DFT results

* tin selenide, isolated sheet, +0.75% biaxial strain in its plane: DFT-LDA (remark: without LO-TO splitting) highest Γ-point phonon frequency 200 cm-1